First-principles data

With r2SCAN+rVV10, we obtain for a TiIr₃(111)/BeO(0001)A junction (remark: this method failed a lab check: work of separation) an interfacial work of separation of 2.32 J/m2.